[GGA-PBEsol] cubic K2SiF6 in Fm-3m: me* = 0.56 m_e
[MACE-MPA-0 (machine-learned potential)] tetragonal InBi in #129: lowest Γ-point phonon frequency excluding acoustic modes (imaginary reported as negative) = 34.02 cm^-1
[r2SCAN meta-GGA] monoclinic Cs2CdAsH in #11: me* = 0.39 m_e
[HSE06 hybrid DFT] trigonal HfTi2C2 in #156, pressurized to 5 GPa: density of states N(E) averaged over approximately EF ± 0.2 eV = 0.216 states/eV per atom
[r²SCAN+D3(BJ)-ATM] trigonal Sc2CuIn3 in #156: density of states N(E) averaged over approximately EF ± 0.2 eV = 0.219 states/eV per atom
[SevenNet-0 (machine-learned potential)] trigonal SrCd2As2 in #164, uniaxial strain ∥ [0001]: +1.6%: strain energy Es = 0.908 meV/atom, longitudinal stress in uniaxial tension (+) or compression (−) = 0.683 GPa
[rVV10] C6F8O4 in P-1, at 6 GPa: V/N = 9.6 Å³ per atom
[LC-ωPBE] C2HCl5 in Pnma, at 1 GPa: calculated energy band gap = 12.29 eV
[r²SCAN+rVV10] triclinic Cd2CoC10N4O8H14Cl4 in #2: largest atomic spin magnetic moment = 2.671 μB
[GGA-PBEsol] rhombohedral Hg5Se4Te in #160, -1.5% (0001) biaxial strain: V/N = 29.6 Å³ per atom
[HSE06 hybrid DFT] triclinic C6H12O6Re2S2 in #2: calculated energy band gap = 3.29 eV
[GGA-PBEsol] orthorhombic TaNbAs2 in #44 (remark: without LO-TO splitting): highest phonon wavenumber at q = 0 (without LO–TO splitting) = 276 cm^-1
[mBEEF] Ba4WSnO8 in P4/mmm: reflectivity R(λ = 589 nm) = 6.566 %, index of refraction n for 589 nm light = 1.643, k (589 nm) = 0.220, index of refraction n for 193 nm light = 2.252, k (193 nm) = 0.484
[MACE-MPA-0 (machine-learned potential)] monoclinic Sn2Cr3Se8 in #12: bulk elastic modulus = 25 GPa
[HSE06 hybrid DFT] La2ScInO6 in P21/c, at 3 GPa: V/N = 13.4 Å³ per atom
[TPSS] hexagonal NbAg2 in #191, same cell size and shape as NbCu2: density of states N(E) averaged over approximately EF ± 0.2 eV = 0.260 states/eV per atom, Fermi-surface average of vF = 7.067 10⁵ m/s
[WC] rhombohedral Au2Pb5 in #166: V/N = 28.9 Å³ per atom
[r²SCAN+D3(BJ)-ATM] monoclinic Ga4B2N4AsP in #8: formation energy from the elements = -0.46 eV/atom
[r2SCAN meta-GGA] LiIn2S3I in Cm, on the lattice of LiIn2Se3I (remark: doubtful): directionally averaged hole effective mass (harmonic mean) = 1.161 m_e
[rev-vdW-DF2] triclinic C14H16Cl2N2O6 in #2, +1.2% (100) biaxial strain: calculated smallest valence-to-conduction band gap at the same k-point = 1.448 eV
[Stillinger-Weber (force field)] CdHgZnTe3 in P3m1 (remark: without LO-TO splitting): highest phonon wavenumber at q = 0 (without LO–TO splitting) = 263 cm^-1
[PET-OMat-S (machine-learned potential)] trigonal CoPt2Ni9 in #164, -1% (0001) biaxial strain: V/N = 11.5 Å³ per atom
[GGA-PBEsol] tetragonal K2NaGeOF5 in #107: me* = 0.57 m_e
[PET-OMat-S (machine-learned potential)] half-Heusler HfIrSb: V/N = 21.1 Å³ per atom